DFT results

r²SCAN+rVV10 gives the (10-10) surface of BaAu5 (P6/mmm) (16.0 Å film) (remark: doubtful: it includes the strain energy of another functional's geometry) a surface energy γ of 1.20 J/m2.

MACE-MPA-0 (machine-learned potential) predicts that an AlCaPdSi2(100) slab (I-4m2, No. 119) (4.1 Å thick layer) has a surface energy γ of 1.05 J/m2.

GGA-PBEsol predicts that an Al2Ga3Y(11-20) slab (P-3m1, No. 164) (4.5 Å thick layer) has a surface energy γ of 1.04 J/m2.

PET-OMat-S (machine-learned potential) predicts that an As5Cu6Sr2(101) slab (I4/mmm, No. 139) (4.1 Å thick layer) has a surface energy γ of 0.65 J/m2.

MACE-MPA-0 (machine-learned potential) predicts that a BFe3(010) slab (Pnma, No. 62) (16.3 Å thick layer) has a surface energy γ of 3.09 J/m2.

r²SCAN+SOC predicts that a CdS2Te2Zn3(11-20) slab (P3m1, No. 156) (8.3 Å thick layer) (remark: doubtful: it includes the strain energy of another functional's geometry) has a surface energy γ of 0.28 J/m2.

r²SCAN predicts that an As2TiZr(11-20) slab (R3m, No. 160) (5.5 Å thick layer) has a surface energy γ of 1.42 J/m2.

PET-OMat-S (machine-learned potential) predicts that a La3NiPt2Sn3(10-10) slab (P-62m, No. 189) (19.7 Å thick layer) has a surface energy γ of 0.89 J/m2.